Simulation summary

CaPdRhGe2 (I-4m2), neutral Ge vacancy, 25-atom cell, from the pure elements | GGA-PBEsol | energy of formation 2.20 eV